formula & space group & method & remark & enthalpy of mixing ΔH$_{mix}$ from the P1 end members I$_2$Br and I$_2$Cl [meV per atom] \\
\hline
I$_8$Br$_3$Cl & #1 & PBEsol+D3(BJ) & doubtful: it includes the strain energy of another functional's geometry & 3.484 \\